First-principles data

When AgCl in P63mc is calculated with WC, the energy relative to the rock-salt phase is 21.93 meV per atom.
We ran MACE-MPA-0 (machine-learned potential) on lead monotelluride in Pm-3m and found that its energy relative to the rock-salt phase is 221.8 meV per atom.
We ran PET-MAD-S 1.6 (machine-learned potential) on B3 hafnium(III) nitride and found that its energy relative to the rock-salt phase is 250.2 meV per atom.
When zirconium(IV) carbide in P63/mmc (P63/mmc symmetry prior to optimization) is calculated with PET-OMat-S (machine-learned potential), the energy relative to the rock-salt phase is 183.2 meV per atom.
When vanadium(IV) carbide in P63/mmc (initial structure: wurtzite) is calculated with GFN1-xTB (tight binding), the energy relative to the rock-salt phase is 331.5 meV per atom.
We ran DFT-PBEsol on wurtzite InSb in P63mc (started as Cmc21) and found that its energy relative to the rock-salt phase is -72.03 meV per atom.
We ran SCAN on columbium carbide in P63/mmc (remark: doubtful: it includes the strain energy of another functional's geometry) and found that its energy relative to the rock-salt phase is 109.4 meV per atom.
We ran DFT-PBEsol on calcium monotelluride in F-43m and found that its energy relative to the rock-salt phase is 315.6 meV per atom.
When scandium(III) nitride in P-6m2 is calculated with MACE-MPA-0 (machine-learned potential), the energy relative to the rock-salt phase is 530.0 meV per atom.
We ran TPSS on baria in P4/nmm (remark: doubtful: it includes the strain energy of another functional's geometry) and found that its energy relative to the rock-salt phase is 107.6 meV per atom.
We ran PBE+U on copper monochloride in P4/nmm and found that its energy relative to the rock-salt phase is -81.19 meV per atom.
When WC-type niobium(III) nitride in P-6m2 is calculated with DFT-PBEsol (remark: doubtful: it includes the strain energy of another functional's geometry), the energy relative to the rock-salt phase is -167.0 meV per atom.
When zinc-blende MgSe in F-43m is calculated with DFT-r2SCAN, the energy relative to the rock-salt phase is -9.28 meV per atom.
When zinc-blende cadmium(II) telluride is calculated with r2SCAN+D4 (remark: doubtful: it includes the strain energy of another functional's geometry), the energy relative to the rock-salt phase is -143.1 meV per atom.
We ran DFT (LDA) on zinc-blende lead monoselenide and found that its energy relative to the rock-salt phase is 322.2 meV per atom.
We ran DFT-r2SCAN on LaAs in F-43m and found that its energy relative to the rock-salt phase is 514.6 meV per atom.